Simulation summary

According to DD-RSH-CAM, CaMg5Se6 (C2/m) (at 2 GPa) has a theoretical smallest direct gap of 3.893 eV.